First-principles data

Within DFT-r2SCAN, monoclinic IrO<sub>6</sub>PtSr<sub>2</sub> [C2/m] is found to have an energy offset ΔE to the next same-spin valence band of 0.52 eV.

NaNi(SO4)2 [P-3] was studied in r2SCAN+U, where its energy offset ΔE to the next same-spin valence band equals 0.09 eV.